Simulation summary

NiZnNa₂O₄ (space group P2/c, monoclinic) by r2SCAN meta-GGA => total magnetic moment per atom 0.00 μB/atom